Calculated properties

[PBEsol ΔSCF on r2SCAN+rVV10 geometries] Ir(111) surface with a 1/4 ML (2×2) oxygen overlayer in fcc hollow sites, surface Ir atom (bonded to H and 9 Ir, and to Si of the adsorbate; 1.1 Å below the adsorbate-free surface's top heavy atom; one of 3 alike) beside reacted trisilylamine (split into H4NSi3 (on Ir and O) and 5 × H (on Ir)), coverage 0.98 per nm² (remark: its lab check passed, but had no case like this; other products may be lower): Ir 4f7/2 core-electron binding energy (CEBE) from E_F on a scale anchored to one measured line = 60.68 eV, binding energy offset of the iridium 4f7/2 photoemission peak from the substrate's own peak = -0.13 eV